First-principles data

LAK run on V_N in a TiN(001)/m-HfO2(010)/TiN(001) stack, 4.2 Å inside the electrode from interface 1, at a site bonded to 6 Ti, 9.4×10¹³ per cm² (remark: one site in one model; not checked against measurements) finished: defect formation energy for electrons exchanged with the electrode Fermi level, with respect to N2 molecules = 2.67 eV